Computed values

At the ωB97M-V/SMD//B3LYP-D4 level, aqueous-phase scission of the silicon–oxygen bond in Si(OSiH3)(OH)2-OSiH3 (a molecular model for SiO2) by HF (3 additional explicit water molecules, 1 M etchant, associative mechanism) (remark: this method missed its lab check) shows a complexation free energy at 25 °C (reactant complex minus separated reactants) of 18.9 kJ/mol, a free energy of activation from the separated reactants to the first transition state at 25 °C (Si–F bond formation with 2 hydrogen transfers) of 55.1 kJ/mol, a relative free energy ΔG of the adduct IM1 at 25 °C (separated reactants taken as zero) of 44.4 kJ/mol, a Gibbs energy ΔG of the 2nd intermediate (addition complex) relative to the infinitely separated reactants at 25 °C of 41.5 kJ/mol, a G(TS3, Si-O breaking) − ΣG(isolated reactants) at 25 °C of 42.8 kJ/mol and a ΔG of the product complex vs. separated reactants (25 °C) of 12.3 kJ/mol. At the DLPNO-CCSD(T)/CBS//B3LYP-D4 plus ωB97M-V/SMD solvation level, HF2⁻-mediated cleavage of the Si-O bond of SiH3-OH in water (3 additional explicit water molecules, 1 M etchant, associative mechanism) (remark: this method missed its lab check) shows a complexation free energy at 25 °C (reactant complex minus separated reactants) of 18.4 kJ/mol, a free energy of activation from the separated reactants to the first transition state at 25 °C (Si–F bond formation with 2 hydrogen transfers) of 66.9 kJ/mol, a relative free energy ΔG of the adduct IM1 at 25 °C (separated reactants taken as zero) of 31.6 kJ/mol, a Gibbs free energy of TS2 (2 H transfers) relative to the separated reactants at 25 °C of 43.6 kJ/mol, a Gibbs energy ΔG of the 2nd intermediate (addition complex) relative to the infinitely separated reactants at 25 °C of 15.6 kJ/mol and a ΔG of the product complex vs. separated reactants (25 °C) of -9.8 kJ/mol. At the ωB97M-V/SMD//B3LYP-D4 level, Si-O bond breaking by aqueous HF/HCl etchant in the Si(CH3)(OH)2-OSiH3 cluster model of low-k carbon-doped oxide (reactants plus 3 explicit H2O, preformed etchant complex conc. 1 M, associative mechanism) (remark: this method missed its lab check) shows a complexation free energy at 25 °C (reactant complex minus separated reactants) of 14.3 kJ/mol, a free energy of activation from the separated reactants to the first transition state at 25 °C (Si–F bond formation with 2 hydrogen transfers) of 57.8 kJ/mol, a relative free energy ΔG of the adduct IM1 at 25 °C (separated reactants taken as zero) of 24.6 kJ/mol, a Gibbs free energy of the second transition state (H transfer) relative to the separated reactants at 25 °C of 55.4 kJ/mol, a Gibbs energy ΔG of the 2nd intermediate (addition complex) relative to the infinitely separated reactants at 25 °C of 43.1 kJ/mol and a G_rel of the 3rd TS (Si–O bond scission with H transfer, T = 25 °C, zero at isolated reactants) of 51.4 kJ/mol. At the LC-ωPBE-D3(BJ)/SMD//B3LYP-D4 level, OH⁻-induced splitting of SiF3-GeH3 (SiGe model cluster) at its Si–Ge bond under aqueous conditions (3 additional explicit water molecules, 1 M etchant, associative mechanism) (remark: this method missed its lab check) shows a complexation free energy at 25 °C (reactant complex minus separated reactants) of 34.7 kJ/mol, a relative free energy ΔG of the adduct IM1 at 25 °C (separated reactants taken as zero) of 17.5 kJ/mol, a Gibbs energy ΔG of the 2nd intermediate (addition complex) relative to the infinitely separated reactants at 25 °C of -66.5 kJ/mol, a G(TS3, Si-Ge breaking) − ΣG(isolated reactants) at 25 °C of 8.5 kJ/mol, a ΔG(INT3) vs. separated reactants (bond broken, new group on the center, 25 °C) of -12.7 kJ/mol and a Gibbs energy of the fourth intermediate relative to the separated reactants (with the bond broken and a new group on the center, 25 °C) of -19.1 kJ/mol.